{"formula": "Ba4S3Se", "sg": "Pm-3m", "xc": "GGA-PBEsol", "K0 [GPa]": 45}
{"formula": "Cd2Hg2STe3", "sg": "P3m1", "xc": "GGA-PBEsol", "K0 [GPa]": 44}